Computed values

formula & symmetry & system & experiment & functional & remark & result \\
\hline
4H-SiC & P63mc & B on C's site next to B on C's site, in its lowest form at each charge & - & HSE06 hybrid DFT & not checked against measurements & (1+/0) defect level above the top of the valence band 0.11 eV; pressure dependence of the (+1/0) level above E_V, d(E_T − E_V)/dP 0 meV/GPa; ∂(E_CBM − ε(+1/0))/∂P 2 meV/GPa \\
α-alumina & - & interstitial Mn atom (Mnᵢ) & - & DD-RSH-CAM & a lower state may be missing; less sure for a partly filled d or f shell; a charge may not be stable; an unsure finite-size correction; the carriers may be the host's own; the host's gap may be too wide; this method missed its lab check & (5+/4+) defect level above the top of the valence band 0.21 eV; (5+/4+) defect level below the bottom of the conduction band 9.77 eV \\
hexagonal lanthanum oxide & P-3m1 & vacancy on the O sublattice (V_O), on the O site with 6 La neighbours at a mean 2.73 Å, net spin 0 μB at charge 0 and 1 μB at charge -1 & - & HSE06 hybrid DFT & one charge is never the lowest (negative U); the host itself traps this carrier about as well & acceptor ionization energy (0/1−) 5.05 eV; (0/1−) defect level below the bottom of the conduction band 0.19 eV \\
rhombohedral lanthanum aluminate & - & interstitial Pt atom (Ptᵢ) & - & DD-RSH-CAM & a lower state may be missing; spin-orbit coupling matters here, and is left out; less sure for a partly filled d or f shell; r2SCAN misplaces the host's 4f levels; the host's gap may be too wide; this method missed its lab check & (2+/0) defect level above the top of the valence band 4.27 eV; (2+/0) defect level below the bottom of the conduction band 2.12 eV \\
an extra Zn atom in amorphous Al2O3 & - & mean over cells' lowest sites & - & r²SCAN+rVV10 on r²SCAN geometries & not checked against measurements; a learned potential made the glass & (2+/0) defect level above the top of the valence band 2.81 eV \\
gallium nitride & - & interstitial Rh atom (Rhᵢ), net spin 0 μB at charge +3 and 1 μB at charge +2 & - & HSE06 hybrid DFT & - & (3+/2+) defect level above the top of the valence band 0.97 eV; (3+/2+) defect level below the bottom of the conduction band 2.24 eV \\
bromellite (beryllium oxide) & - & P-for-Be substitution (P_Be) & - & DD-RSH-CAM & a charge may not be stable; the host's gap may be too wide & (1+/0) defect level above the top of the valence band 7.28 eV; donor ionization energy (1+/0) 4.39 eV; acceptor ionization energy (0/1−) 7.31 eV; (0/1−) defect level below the bottom of the conduction band 4.36 eV \\
cubic In₄AsP₃ & P-43m & interstitial H atom (Hᵢ), an ordered alloy & - & G0W0@r²SCAN + r²SCAN+rVV10 relaxation energies & a charge may not be stable; a lower state may be missing; not converged with the cell's size; not checked against measurements & (1+/1−) defect level above the top of the valence band 1.11 eV \\
alpha-quartz silica & P3₂21 & interstitial Ir atom (Irᵢ), net spin 2 μB at charge +1 and 1 μB at charge 0, in a metastable form at charge +1 & - & HISS & this method missed its lab check & (1+/0) defect level above the top of the valence band 5.06 eV; donor ionization energy (1+/0) 3.92 eV \\
orthorhombic HZO & Cmmm & interstitial Ti atom (Tiᵢ) & - & r²SCAN with HSE06 band edges & a lower state may be missing; less sure for a partly filled d or f shell; an unsure finite-size correction; the host's gap may be too narrow & (4+/3+) defect level above the top of the valence band 2.88 eV; (4+/3+) defect level below the bottom of the conduction band 2.42 eV \\
tetragonal perovskite barium titanate & - & P-for-O substitution (P_O), on the 1b site with 2 Ti neighbours at a mean 2.05 Å & - & HSE06 hybrid DFT & the perfect host is probably unstable at 0 K; a charge may not be stable; the host's gap is unsure; not checked against measurements & (3+/1−) defect level above the top of the valence band 2.59 eV; (3+/1−) defect level below the bottom of the conduction band 0.77 eV \\
vacancy of As in free-standing monolayer arsenene (buckled honeycomb) & - & - & - & rev-vdW-DF2 & such values missed their lab check & acceptor ionization energy (0/1−) 1.43 eV; (0/1−) defect level below the bottom of the conduction band 0.13 eV; charge-state transition energy E(0/-1) on the absolute vacuum scale -4.06 eV \\
h-BN & P63/mmc & interstitial Ta & - & DD-RSH-CAM & a lower state may be missing; spin-orbit coupling matters here, and is left out; less sure for a partly filled d or f shell; a charge may not be stable; this method missed its lab check & (3+/2+) defect level above the top of the valence band 0.14 eV; (3+/2+) defect level below the bottom of the conduction band 6.59 eV \\
additional La atom in carbon-doped oxide (SiCOH) with one methyl per Si atom & - & mean over cells' lowest sites & - & PBEsol on r²SCAN geometries & not checked against measurements; the glass is a bond-switching model & (2+/1+) defect level above the top of the valence band 1.17 eV; (1+/0) defect level above the top of the valence band 4.31 eV \\
diamond cubic Si & Fd-3m & Sn on Si's site next to interstitial N, in its lowest form at each charge & - & r2SCAN meta-GGA & one charge would lose its carrier to a band & acceptor ionization energy (0/1−) 0.80 eV; pressure dependence of the (0/-1) level above E_V, d(E_T − E_V)/dP -18 meV/GPa; ∂(E_CBM − ε(0/-1))/∂P 0 meV/GPa \\
interstitial of Te within the atomic layer of free-standing single-layer GaTe & - & - & - & r²SCAN+rVV10 & the carrier is lower when delocalised; the same atoms are lower as another defect; one charge is never the lowest in HSE06 (negative U); such values missed their lab check & acceptor ionization energy (0/1−) 2.18 eV; (0/1−) defect level below the bottom of the conduction band -0.33 eV; charge-state transition energy E(0/-1) on the absolute vacuum scale -3.36 eV; (1−/2−) defect level above the top of the valence band 1.92 eV; (1−/2−) defect level below the bottom of the conduction band -0.07 eV; charge-state transition energy E(-1/-2) on the absolute vacuum scale -3.62 eV \\
rutile tin dioxide & P4₂/mnm & Ga-for-Sn substitution (Ga_Sn) & - & HSE06 hybrid DFT & a charge may not be stable; the carriers may be the host's own; the host's gap may be too narrow; not checked against measurements & (1+/0) defect level above the top of the valence band 0.49 eV; donor ionization energy (1+/0) 2.37 eV \\
α-aluminum fluoride & - & Y-for-Al substitution (Y_Al) & - & HSE06 hybrid DFT & the host's gap may be too narrow & (1+/0) defect level above the top of the valence band 0.18 eV; donor ionization energy (1+/0) 10.36 eV \\
monoclinic HfO2 & P21/c & Si on Hf's site next to interstitial O, in its lowest form at each charge & - & DD-r²SCAN & not checked against measurements & (0/2−) defect level above the top of the valence band 2.82 eV; pressure dependence of the (0/-2) level above E_V, d(E_T − E_V)/dP -23 meV/GPa; ∂(E_CBM − ε(0/-2))/∂P 31 meV/GPa \\
zinc-blende CdTe & F-43m & Cu on Cd's site & CdTe (F-43m): defect level above the valence band = 0.15 eV (for Cu, acceptor, photoluminescence), defect level above the valence band = 147 meV (for Cu, acceptor) & r²SCAN+rVV10 with HSE06 band edges + a polaron self-interaction correction & spin-orbit coupling matters here, and is left out; less sure for a partly filled d or f shell; may be too deep; this method missed its lab check & acceptor ionization energy (0/1−) 0.52 eV; (0/1−) defect level below the bottom of the conduction band 1.06 eV \\
diamond (carbon) & - & substitutional F impurity (F_C), net spin 1 μB at charge +2 and 0 μB at charge +1 & - & DD-r²SCAN & may be a broken-symmetry spin state & (2+/1+) defect level above the top of the valence band 0.20 eV; (2+/1+) defect level below the bottom of the conduction band 5.38 eV \\
hafnium atom replacing molybdenum next to a missing sulfur atom in a free-standing 2H-MoS₂ monolayer & - & - & - & HSE06 hybrid DFT & such values missed their lab check & (1−/2−) defect level above the top of the valence band 1.92 eV; (1−/2−) defect level below the bottom of the conduction band 0.30 eV; charge-state transition energy E(-1/-2) on the absolute vacuum scale -4.46 eV \\
O at an interstitial site in amorphous Ga-Zn oxide (Ga:Zn = 2:1 at. ratio) & - & at a site where it rests at charge 0 as a peroxide ion, with O bonded to Zn at 1.94 Å, Ga at 2.20 Å, and O bonded to Ga at 1.90 Å, Zn at 2.00 Å & - & HSE06 hybrid DFT & a learned potential made the glass; not checked against measurements, and a related check on crystals missed; one site in one model & (0/2−) defect level above the top of the valence band 1.99 eV \\
rhombohedral indium gallium zinc oxide & R3m & Ba-for-Ga substitution (Ba_Ga) & - & r²SCAN with HSE06 band edges + a polaron self-interaction correction & the host's gap may be too narrow; this method missed its lab check & acceptor ionization energy (0/1−) 1.32 eV; (0/1−) defect level below the bottom of the conduction band 1.71 eV \\